DFT results

formula; symmetry; system; theory; remark; calculated band gap [eV]
NaAgCdPbO4; I-4; -; HSE06 hybrid DFT; doubtful; 1.08
monoclinic Sr5CaGa4As8; C2, #5; -; HISS; -; 1.63
trigonal SrCaAu2Ga2; P-3m1, #164; uniaxial strain ∥ [1-100]: +1.5%; HISS; -; 0.00
monoclinic indium(I) selenide; C2/m, #12; -; HSEsol; -; 0.00
orthorhombic InB3PSb3; Pmm2, #25; -; HSE06 hybrid DFT; -; 0.00
SrAlZn2Si2; P-3m1; on the lattice of SrMgZn2Si2; HSE06 hybrid DFT; -; 0.00
YInSSe; R3m; -; AK13; -; 1.49
PdCu4; I4/m; +2.25% uniaxial strain along [001]; HSE12s; -; 0.00
hydrogen bromide phase III; Cmc21, #36; P = 0.5 GPa; SCAN0; -; 6.99
orthorhombic CsCuCdS2; Cmme, #67; -; DFT (PBEsol); -; 2.04
rhombohedral Zr2Pt2GeSi; R3m, #160; -; DFT (PBEsol); -; 1.31
BeZnS2; I-42d; -; HSE06 hybrid DFT; -; 4.16
orthorhombic BaCaGa4O8; Imm2, #44; P = 10 GPa; HSE06 hybrid DFT; -; 5.16
rhombohedral Cd3HgS2Se2; R3m, #160; under +2.25% shear between [0001] and [11-20]; HSE06 hybrid DFT; -; 0.98
PdNiSi2; P4/mmm; on the lattice of PdNiGa2; DFT-LDA; -; 0.00
orthorhombic MgGa2SiN4; Pmm2, #25; in the MgGa2GeN4 lattice; TASK; -; 2.50